Simulation summary

Formula  Case  Method  Remark  Energy of the transition state less that on the clean surface, both relative to the gas [eV]
the reaction N2H4* + Br* → NH2NH* + HBr* on Mo(110) precovered with 5.3 Br per nm²  1.12 nm² cell  rev-vdW-DF2  this method missed its lab check on clean surfaces' barriers; the layer rearranges into a higher form than its reference, and a lower one may exist; the clean surface's value is doubtful  0.87
reaction Ru(EtCp)(dmpd)* → Ru(EtCp)* + dmpd* on Ru(0001) precovered with 1.3 (EtCp) per nm²  1.59 nm² cell, dmpd: 2,4-dimethylpentadienyl  RPBE//rev-vdW-DF2  only an estimate, as no saddle converged; the clean surface's value is doubtful; it binds differently on the clean surface  2.00